When rock-salt thorium(IV) carbide (space group #225) is calculated with r2SCAN meta-GGA, the reflectance (450 nm) is 30 %, the reflectance (550 nm) is 41 %, the reflectance (633 nm) is 45 % and the reflectance (650 nm) is 45 %.

When As1 O1 Pd1 Y1 (space group #129) is calculated with r2SCAN meta-GGA, the reflectance (450 nm) is 33 %, the reflectance (550 nm) is 27 %, the reflectance (633 nm) is 14 % and the reflectance (650 nm) is 13 %.

We ran r2SCAN meta-GGA on Au1 Ga1 Pt6 (space group #123) and found that its reflectance (450 nm) is 58 %, its reflectance (550 nm) is 64 %, its reflectance (633 nm) is 64 % and its reflectance (650 nm) is 64 %.

We ran r2SCAN meta-GGA on C15 CaNi2 (space group Fd-3m) and found that its reflectance (450 nm) is 43 %, its reflectance (550 nm) is 57 %, its reflectance (633 nm) is 60 % and its reflectance (650 nm) is 61 %.

We ran r2SCAN meta-GGA on LaTi2Rh2 (space group I4/mmm) and found that its reflectance (450 nm) is 46 %, its reflectance (550 nm) is 51 %, its reflectance (633 nm) is 54 % and its reflectance (650 nm) is 53 %.

When Au4 Ge3 Pd1 Sr2 (space group #115) is calculated with r2SCAN meta-GGA, the reflectance (450 nm) is 58 %, the reflectance (550 nm) is 52 %, the reflectance (633 nm) is 52 % and the reflectance (650 nm) is 51 %.

We ran r2SCAN meta-GGA on C1 Se1 Te2 Y4 (space group #10) and found that its reflectance (450 nm) is 25 %, its reflectance (550 nm) is 29 %, its reflectance (633 nm) is 30 % and its reflectance (650 nm) is 31 %.

We ran r²SCAN+rVV10 on Bi4 Sc1 Y2 Zr1 (space group #10) and found that its reflectance (450 nm) is 43 %, its reflectance (550 nm) is 44 %, its reflectance (633 nm) is 45 % and its reflectance (650 nm) is 45 %.

We ran r2SCAN meta-GGA on As1 Ba1 Ge1 Pd2 (space group #139) and found that its reflectance (450 nm) is 40 %, its reflectance (550 nm) is 44 %, its reflectance (633 nm) is 48 % and its reflectance (650 nm) is 49 %.

When Au1 Pt1 Zn1 (space group #38) is calculated with r2SCAN meta-GGA, the reflectance (450 nm) is 51 %, the reflectance (550 nm) is 56 %, the reflectance (633 nm) is 61 % and the reflectance (650 nm) is 62 %.

When AuGaSi (space group C2/m) is calculated with r2SCAN meta-GGA, the reflectance (450 nm) is 55 %, the reflectance (550 nm) is 60 %, the reflectance (633 nm) is 61 % and the reflectance (650 nm) is 61 %.

We ran r2SCAN meta-GGA on Ca1 Cu2 Si1 (space group #194) and found that its reflectance (450 nm) is 40 %, its reflectance (550 nm) is 52 %, its reflectance (633 nm) is 64 % and its reflectance (650 nm) is 65 %.